First-principles data

Task: estimate the r2SCAN result for KScW2O8 [No. 15].
Answer: electron density of states mass 3.9 m_e, effective density of conduction states at 300 K 2e+20 per cm³, distance to the next conduction band 0.14 eV, hole mass 3.6 m_e, hole density of states mass 4.3 m_e and effective density of valence states at 300 K 2.2e+20 per cm³